rutile MgF2 (P42/mnm) by DFT-PBE → ΔE relative to Pa-3 -68.04 meV/atom
platinum dibismuthide (PtBi2) (No. 157) by DFT-PBEsol (remark: doubtful: it includes the strain energy of another functional's geometry) → ΔE relative to Pa-3 12.37 meV/atom
copper monobromide (CuBr) (No. 194) by MS2 → ΔE relative to Pa-3 -0.80 meV/atom